Computed values

- monoclinic ordered Cs₀.₅Rb₀.₅GeCl₃ (Pm), -1.6% uniaxial deformation along [100]: HSE06 computed smallest direct gap 4.634 eV
- Zr2Fe3Ge (P63/mmc), +3% uniaxial strain along [0001], other dimensions held: PBE computed band gap 0.00 eV